With r2SCAN+rVV10//rev-vdW-DF2, we obtain for NiI2 adspecies on the Al termination of NiAl(100) (remark: the same calculation in rev-vdW-DF2 missed its lab check) an adsorption energy (negative if bound) of -5.37 eV and a formation energy (against Ni(s), HI(g) and H2(g)) of -4.79 eV.

Calculations on the reaction ZrBr4* + Al* → ZrBr3* + AlBr* on Al-terminated D023-ZrAl3(110) with harmonic transition-state theory on rev-vdW-DF2 (remark: this method missed its lab check on barriers; the saddle is only one stage's, and another may be higher; the barrier may be too low, as DFT didn't follow the whole path; DFT didn't follow the whole path) yield a log10 of the forward rate constant in s⁻¹ (200 °C, per site at unit coverages) of 3.1, a log10 of the forward rate constant in s⁻¹ (300 °C, per site at unit coverages) of 4.8, a log10 of the forward rate constant in s⁻¹ (400 °C, per site at unit coverages) of 6.0 and a log10 of the backward rate constant in s⁻¹ (300 °C, per site at unit coverages) of 10.3.

Calculations on Ge (Fd-3m) with V on 3.12% of the Ge sites (1.4×10²¹ cm⁻³) (periodic array of neutral dopants, at the undoped r2SCAN lattice, no spin-orbit coupling, conduction band edge taken at L) with LAK on r2SCAN geometries (remark: the same calculation in HSE06 missed its lab check) yield a computed change in the band gap (undoped host with as many holes in jellium) of 0.007 eV, a rise of the absorption edge (undoped host with as many holes in jellium) of 0.860 eV, an optical effective mass (undoped host with as many holes in jellium) of 0.329 m_e and a unscreened plasma energy (undoped host with as many holes in jellium) of 2.39 eV.

Calculations on the removal of one surface atom as TaO2(g) on initially clean cubic TaN(100) with 7.8 nm⁻² of N replaced, each by 2 O (0.77 nm² supercell) with r2SCAN+rVV10 (remark: not checked against measurements; a rebuilt layer, which a real surface needn't reach; an upper bound; r2SCAN+rVV10's magnetism here may be an artefact; the slab may be too thin; the starting surface has a lower form) yield a removal energy (at the easiest site found, with any ligands taken from the surface) of 8.73 eV.

Calculations on a surface Zr atom (bonded to 6 O, and to Cl of the adsorbate; 1.1 Å below the adsorbate-free surface's top heavy atom) beside reacted SiMe3Cl (split into C3H9Si (on O) and Cl (on Zr)) on hydroxylated monoclinic ZrO2(001), with 7.5 bridging OH per nm² (coverage 0.93 per nm²) with HSE06 ΔSCF on r2SCAN+rVV10 geometries (remark: its lab check passed, but had no case like this; other products may be lower; less sure for a transition metal in a compound) yield a core-level Zr 3d5/2 binding-energy shift (relative to the substrate's own line) of -0.13 eV.

Calculations on the protonolysis reaction ReF6(g) + N2H4(g) → Re(NH2NH)F5(g) + HF(g) with PBE0-D3(BJ)//ωB97X-D3(BJ) (remark: the same calculation in ωB97M-V missed its lab check on activation energies; strong spin-orbit coupling is left out) yield an activation enthalpy at 298 K (from separated reactants, doublet path) of 3.9 kJ/mol.

Calculations on Er replacing C in Si2CN4 (#41) (chemical potentials referenced to the elemental phases) with r2SCAN with HSE06 band edges (remark: not converged with the cell's size; the guest's 4f shell is frozen; not checked against measurements) yield a formation energy with Fermi level in mid gap of 0.58 eV and a most stable charge with Fermi level in mid gap of -1 e.

With HSE06, we obtain for As diffusing interstitially in zincblende ZnS (path: the lowest for long-range travel, charge -1) (remark: a rival form or path lies close; not checked against measurements) a lowest principal value of the saddle's elastic dipole less the ground state's orientation average (positive if it expands the crystal) of -6.9 eV, a middle principal value of the saddle's elastic dipole less the ground state's orientation average (positive if it expands the crystal) of -1.7 eV and a highest principal value of the saddle's elastic dipole less the ground state's orientation average (positive if it expands the crystal) of 2.9 eV.

With r²SCAN, we obtain for an O atom (bonded to 2 Ga and 1 Zn; 3.60 Å from the defect) at an O vacancy holding one H (charge +1; as H on metal; the missing O was bonded to 3 Ga; nearest metals Ga at 1.8 Å, Ga at 1.9 Å, Ga at 2.8 Å, Ga at 3.5 Å and Ga at 3.7 Å) in non-crystalline Ga-Zn oxide of metal composition Ga:Zn = 2:1 (remark: such values missed their lab check; a learned potential made the glass; includes a lasting rearrangement of the glass) a quadrupole coupling C_Q of ¹⁷O of 4.89 MHz and a field-gradient asymmetry η of 0.42.

With PBE0-D3(BJ)//ωB97X-D3(BJ), we obtain for the gas-phase protolysis TaH2Cp2F + HF → TaHCp2F2 + H2 (remark: the same calculation in ωB97M-V missed its lab check on transition metals' reaction enthalpies) a reaction enthalpy at 298 K of -81.8 kJ/mol.

With B3LYP-D4/C-PCM, we obtain for the aqueous cleavage of the Si-C bond of SiF3-C2H5 (a cluster model of a low-k film, as made or after a plasma) by water (3 further explicit waters, in pure water, associative path) (remark: this method missed its lab check) a Gibbs energy rise at 25 °C (between the two points that set ωB97M-V's barrier) of 154.7 kJ/mol.

Calculations on Sb replacing Al in rhombohedral perovskite LaAlO3 (net spin moment: 0 μB for charge +2, 1 μB for charge +1) with HISS + one-dimensional multiphonon theory with HSE06 coupling (remark: one charge is never the lowest (negative U); from an extrapolated curve; other routes probably dominate; such values missed their lab check badly, and real capture can be far faster) yield a direct multiphonon capture cross-section at 300 K (electron capture at charge +2) of 7.6e-22 cm².

With r²SCAN, we obtain for P6_3mc InN with a substitutional C_In concentration of 4.5×10²⁰ cm⁻³ (1.39% of In sites) (periodic neutral dopants, r2SCAN lattice of the undoped material, dopant site symmetry m, SOC not included) (remark: not checked against measurements) a Fermi level above the conduction band edge (undoped host with as many electrons in rigid bands) of 1.253 eV and a density of states at the Fermi level (undoped host with as many electrons in rigid bands) of 1.1e+21 per eV per cm³.

With DD-r2SCAN, we obtain for C on O's site in alpha-Al2O3 (R-3c) (net spin 0 μB at charge +6 and 1 μB at charge +5, in a metastable form at charge +6) (remark: it has rearranged away from the named sites; one charge is never the lowest (negative U); the same atoms are lower as another defect; an unsure charge correction) a mass-weighted displacement ΔQ between the charge states (+6/+5) of 1.97 amu^½ Å and a largest displacement of an atom between the charge states (+6/+5) of 0.29 Å.

Calculations on thermal atomic layer deposition of Ni2Si on the Ni-terminated (100) surface of δ-Ni2Si (lattice parameters b < a < c) by sequential exposure to Ni(CO)4 and Si2H6 (doses: 10 Pa for 2 s then 100 Pa for 10 s, with 5 s purges) with a mean-field microkinetic model on rev-vdW-DF2 (worse than guessing on published processes) (remark: this model missed its lab check; growth from the precursor alone may be false; the model has no sink for the precursor's carbon, so any that stays limits growth; saturation is unsure, as dense layers rebuild the surface; unlimited, CVD-like growth from an endless supply of gas, off the film's composition) yield a net Ni growth per cycle (100 °C) of 1700 atoms/nm² and a net Si growth per cycle (100 °C) of 1200 atoms/nm².

With harmonic transition-state theory on rev-vdW-DF2, we obtain for the surface reaction of adsorbed SiH4 with adsorbed F, giving adsorbed SiH3 and HF, on Si-terminated tetragonal MoSi2(112) carrying 16.9 pre-adsorbed F per nm² (supercell area of 1.24 nm²) (remark: this method missed its lab check on clean surfaces' barriers; the surface itself rearranges; the layer has a lower arrangement that the search missed; the layer rearranges into a lower form than its reference; may include a further rebuilding of the surface; the barrier may be too low, as DFT didn't follow the whole path) a log10 of the forward rate constant in s⁻¹ (200 °C, per site at unit coverages) of -14.3, a log10 of the forward rate constant in s⁻¹ (300 °C, per site at unit coverages) of -9.6 and a log10 of the forward rate constant in s⁻¹ (400 °C, per site at unit coverages) of -6.3.